Calculated properties

| crystal | case | functional | remark | ΔE_vac relative to the adsorbate-free surface [eV] |
|---|---|---|---|---|
| amorphous SiO2 with a surface Si-CH3 density of 4.1 nm⁻² | reacted Cl2 (split into CH3Cl (with CH3 from the slab, with no bond to the surface) and Cl (on Si)), coverage 0.69 × 10¹⁴ cm⁻² | r2SCAN on r2SCAN+rVV10 geometries | one small patch, and a learned potential made the glass; other products may be lower | 0.25 |